Simulation summary

We ran mBJ on monoclinic ordered Si2.5Ge0.5N4 [No. 6] (under biaxial strain of -2.4% in the (100) plane) and found that its mean electron mass is 0.49 m_e.